| crystal | symmetry | case | functional | density of electronic states g(E) within roughly 0.4 eV on either side of the Fermi level [states/eV per atom] |
|---|---|---|---|---|
| ZrTa2Al4 | I4/mmm | neutral Ta vacancy, 28-atom cell | r2SCAN | 0.466 |